DFT results

r2SCAN+rVV10 predicts that the reaction HCl(g) → HCl(surface, split or whole) on rearranged form of amorphous Al2O3 with OH, after adsorbing 0.9 HCl per nm² (1.11 nm² cell) (remark: not checked against measurements; a rebuilt layer, which a real surface needn't reach; one patch of a glass that a learned potential made) has a mean reaction energy between zero coverage and this coverage of -1.72 eV. hybrid DFT (HSE06) predicts that Hf on Al's site next to a vacancy of Al in wurtzite AlN (space group P63mc) (charge -1, spin 1/2, about C1 symmetry) has a total aluminum spin population of 0.01 electrons, a total hafnium spin population of 0.00 electrons and a total nitrogen spin population of 0.99 electrons. RPBE on r2SCAN geometries gives vacancy-mediated La diffusion in titanium silicon carbide (space group P6₃/mmc) (substitutional on the Si site, paired with V_Si) (remark: the same calculation in r2SCAN missed its lab check) an activation energy of diffusion at a fixed vacancy concentration of 0.69 eV. PBEsol on r2SCAN geometries gives the O recoil in hafnia (baddeleyite, monoclinic angle β = 99°, a < b < c, 3 Hf nearest neighbours, 192-atom box at 0 K, PKA kicked along [1 -0.98 0.34], 17° off the direction to a bonded neighbour, path passing 0.6 Å from the Hf atom 2.0 Å in front, single trajectory with a 42.8 eV PKA) (remark: not checked against measurements; the pseudopotentials are a few % off in the closest collision) an excess potential energy ΔE_pot over the pristine lattice at the trajectory's highest-energy snapshot of 31.29 eV. LAK on r2SCAN geometries gives an O atom (bonded to 1 In and 2 Ga; 2.86 Å from the defect) at an O vacancy with one H 3.2 Å away (charge -1; as H on metal; the missing O was bonded to 3 In and 1 Ga; the metals nearest to the vacant site are Zn at 1.4 Å, In at 1.8 Å, In at 2.3 Å, Ga at 3.0 Å and Ga at 3.5 Å) in InGaZnO₄ (amorphous, low density, 5.53 g/cm³) (remark: such values missed their lab check; a learned potential made the glass; metals trap two of the electrons, and in HSE06 such forms are almost never as stable as charge +1; includes a lasting rearrangement of the glass) a nuclear quadrupole coupling constant C_Q of ¹⁷O of 3.49 MHz. DFT (r2SCAN) predicts that Cl on O's site in amorphous In-Ga-Zn oxide (In:Ga:Zn = 1:3:2) (at an O site originally bonded to Ga at 1.79 Å, Zn at 1.94 Å, Zn at 2.10 Å, In at 2.41 Å) (remark: a learned potential made the glass; not checked against measurements; one site in one model; one of its charges may have a lower form; the ion has left its site, so it's more like an interstitial near a neutral vacancy; includes a lasting rearrangement of the glass) has a trap depth Ec − Et (+/−) of 0.03 eV. r2SCAN on HSE06 geometries gives a Ga substitutional on Si adjacent to a Mg substitutional on Si in alpha-quartz silica (space group P3₂21) (charge 0, spin 1/2, about C1 symmetry, nucleus: Si with 4 O at 1.56 to 1.66 Å, 4.26 Å from the atom with the most spin) (remark: the isotropic part lacks core polarization) a ²⁹Si a_iso of -1.14 MHz and a b(²⁹Si) (A∥ = a + 2b) of -0.29 MHz. r2SCAN+rVV10 predicts that the reaction Al-O + HF → Al-F + H-O of one molecule with one Al-O bond in amorphous MgAl₂O₄ network (at one 1.76 Å bond of the attacked AlO4 unit, selected for low transition-state energy, the leaving O bound to 2 Al and 1 Mg at 109° and 151° from the bond) (remark: barely checked against measurements; a learned potential made the glass; other bonds change too; probably about 0.2 eV too low, to judge by coupled cluster on molecules; the search is unsure in glasses with a metal; the attacked bond doesn't fully break; a higher saddle may lie on the way) has an E(TS) − E(free molecule) − E(empty glass) of -0.50 eV. harmonic transition-state theory on RPBE//rev-vdW-DF2 predicts that the reaction cyclo[CH2CHCHCHCHCH]* → C6H6* + H* on Mo/Si-terminated tetragonal MoSi2(110) has a base-10 logarithm of the forward reaction rate constant in s⁻¹ at 200 °C of 9.6, a base-10 logarithm of the forward reaction rate constant in s⁻¹ at 300 °C of 10.6, a base-10 logarithm of the forward reaction rate constant in s⁻¹ at 400 °C of 11.3 and a log₁₀(k_−1/s⁻¹), reverse step, per site with θ = 1 for each reacting adsorbate, T = 300 °C of 4.6. DD-PBE0 on HSE06 geometries gives a B substitutional on Si adjacent to a N-on-O antisite defect in disilicon dinitride oxide (space group Cmc2₁) (charge 0, spin 1, about C1 symmetry, nucleus: Si with 4 N at 1.70 to 1.80 Å, 1.8 Å from the atom with the most spin) a net unpaired spin inside the atomic Voronoi polyhedron of 0.004 electrons. DFT (r2SCAN) predicts that a Ga atom (bonded to 5 O; 2.41 Å from the defect) at interstitial H (charge -1; as a hydroxyl; nearest metals Ga at 2.4 Å, Ga at 2.4 Å, In at 2.8 Å, Ga at 2.9 Å and Ga at 3.0 Å) in a-InGaZnO (In:Ga:Zn = 1:2:1) (remark: not checked against measurements; a learned potential made the glass; it may ionize in a larger cell; metals trap two of the electrons, and in HSE06 such forms are almost never as stable as charge +1; includes a lasting rearrangement of the glass; without the cell's charged background, about 0.2 eV higher per unit of positive charge; with the core hole its sign may differ) has an initial-state Ga 1s binding energy relative to the average for gallium in the defect-free film of 0.19 eV and a Ga 1s binding energy shift in the initial-state approximation, relative to the same atom without the defect of 0.26 eV. rev-vdW-DF2 predicts that the reaction AlH(CH3)2* → AlH(CH3)* + CH3* on Al-terminated θ-CuAl2(001) precovered with 2.2 dmap per nm² (1.83 nm² cell, dmap: 1-dimethylamino-2-propoxide) (remark: this method missed its lab check on clean surfaces' barriers; the surface itself rearranges; the layer rearranges into a higher form than its reference, and a lower one may exist; it binds differently on the clean surface; the clean surface's cell may differ in width) has an ETS(covered) − ETS(clean), both relative to the gas phase of 0.84 eV.